{"compound": "trigonal TaInN2", "space_group": "P3m1", "method": "DFT-PBEsol", "lowest optical phonon at the zone centre (negative if imaginary) [cm⁻¹]": 65.77}
{"compound": "rhombohedral InBP2", "space_group": "R-3m", "method": "DFT-PBEsol", "bulk modulus [GPa]": 82}